Simulation summary

According to PBE, In2GaAlN4 (space group I-4) (+3% biaxial strain in the (001) plane, other dimensions held) has a calculated lowest direct band-gap energy E<sub>dir</sub> of 0.683 eV.